First-principles data

[SG4] C4Br2F6Te in C2/c (remark: doubtful: it includes the strain energy of another functional's geometry): formation energy from the elements = -0.73 eV per atom
[GAM] MnNi₃S₄ (manganese nickel sulfide) in P-43m, No. 215: cell volume per atom = 17.3 Å³/atom
[r²SCAN+D3(BJ)-ATM] C20H8Se2 in P21/c: electron effective mass m* = 5.59 m_0
[MACE-MPA-0 (machine-learned potential)] SrAuO2 in Cmmm: cell volume per atom = 16.1 Å³/atom